First-principles data

transition-state theory on r²SCAN+rVV10 gives bis(cyclopentadienyl)dimethylhafnium adsorbed on a full inhibitor layer of bis(dimethylamino)dimethylsilane (bound by SiMe2(NMe2)2 + H* → SiC4H12N* + C2H7N; 2.1 per nm²), less one molecule per cell, on amorphous SiO₂ with 4.1 OH per 100 Å² of surface (at a gas pressure of 10 Pa, in a 1.45 nm² simulation cell) (remark: not checked against measurements; one patch of a glass that a learned potential made; the reference layer relaxed to a lower form; the slab has a lower form; with estimated vibrations) a log10 of the equilibrium fractional coverage by the intact molecule, ignoring reactions (250 °C) of -6.9.